bare Ru(0001), reaction Ru(dmbd)(CO)3 → Ru(dmbd)(CO)2* + CO* (Ru(dmbd)(CO)3 = tricarbonyl(2,3-dimethylbutadiene)ruthenium) at a full inhibitor layer of acetic acid (bound by AcOH → C2H3O2* + ½ H2; 7.6 per nm²), less one molecule per cell,, 1.57 nm² cell; optB88-vdW//r²SCAN+rVV10 (remark: not checked against measurements; a spectator ligand has slipped on or left its metal; the inhibitors move aside, over an unknown barrier); reaction energy from the separated reactants to the adsorbed products: 1.17 eV